First-principles data

At the r2SCAN meta-GGA level, CaLaY₂Fe (P4/mmm, No. 123) shows a d(log moment)/d(log volume) of 2.54 and an inverse volume compressibility of 33.0 GPa.
According to r2SCAN meta-GGA, NiIr₂Cu (P4mm, No. 99) has a d(log moment)/d(log volume) of 13.6 and an inverse volume compressibility of 235 GPa.
According to r2SCAN meta-GGA, NbV₆W (Amm2, No. 38) has a d(log moment)/d(log volume) of 7.74 and an inverse volume compressibility of 176 GPa.
According to r2SCAN meta-GGA, Ca₃La₂Y₂ (Cmmm, No. 65) has a d(log moment)/d(log volume) of 1.62 and an inverse volume compressibility of 24.1 GPa.